Ca5Pt2Al (I4/mcm) by r²SCAN -> atomic volume 25.7 Å3/atom
MnO(OH)·H2O (P21) by r²SCAN -> calculated minimum vertical gap between the valence and conduction bands 1.82 eV
Al3CrO6 (R3) by r2SCAN+U -> magnetic moment 0.00 μB/atom
Y2Co3Ir (R-3m) by r²SCAN -> magnetic moment 0.00 μB/atom
KMg2Si2 (I4/mmm) by GGA-PBE -> ΔHf -0.06 eV atom⁻¹
GdScTa2B6 (Pmc21) by r²SCAN -> magnetic moment 0.00 μB/atom
La2Ti4O11 (C2/m) by r²SCAN -> magnetic moment 0.00 μB/atom
NiGeS (Pca21) by r2SCAN+rVV10 -> theoretical density 6.18 g/cm³, E_coh 4.45 eV atom⁻¹
V5CoB12 (P6/mmm) by r²SCAN -> theoretical density 5.27 g/cm³, decomposition energy (negative if stable) 69 meV/atom, E_coh 6.30 eV atom⁻¹, total DOS at the Fermi energy 0.35 per eV per atom
MnFeAlO4 (Imma) by r2SCAN+U -> magnetic moment 0.00 μB/atom
Cs2TeOF4 (Cmcm) by r²SCAN -> theoretical density 4.60 g/cm³, decomposition energy (negative if stable) -58 meV/atom, E_coh 3.71 eV atom⁻¹
BaFe2(PO4)2 (R-3) by r2SCAN+U -> ΔHf -2.53 eV atom⁻¹